Calculated properties

We ran r2SCAN on Ni4Pt5 in I4/mmm and found that its log moment slope with log volume is 0.86 and its hydrostatic bulk modulus is 236 GPa.
We ran r2SCAN on Co3HfSc2 in P4/mmm and found that its log moment slope with log volume is 1.85 and its hydrostatic bulk modulus is 118 GPa.
When Mn6TiSi6 in P6/mmm is calculated with r2SCAN, the log moment slope with log volume is 1.13 and the hydrostatic bulk modulus is 172 GPa.
We ran r2SCAN on Al3FeLa3Ge2 in P-62m and found that its log moment slope with log volume is 0.78 and its hydrostatic bulk modulus is 69.5 GPa.